Computed values

| Compound | Symmetry | Functional | Result |
|---|---|---|---|
| Cd2AgK3F9 | P-3m1 | r2SCAN meta-GGA | (ρλ)_max (worst transport axis) 428 ×10⁻¹⁶ Ω m²; degree of spin polarization of the current -100 % |
| CdCs4Sb2 | R-3m | r2SCAN+rVV10 | atomic volume 54.1 Å^3/atom |
| Fe3Nb | R-3m | r2SCAN meta-GGA | Fe–Fe nearest-neighbor distance 2.40 Å; shortest Nb–Fe bond length 2.76 Å |
| NiY7S5 | Cmcm | r2SCAN meta-GGA | V_zz(Ni) -4.95 ×10²¹ V/m²; EFG asymmetry (Ni) 0.93; magnitude of e²qQ/h at the Ni site 19.4 MHz; maximum nickel nuclear quadrupole resonance (NQR) frequency 11.0 MHz |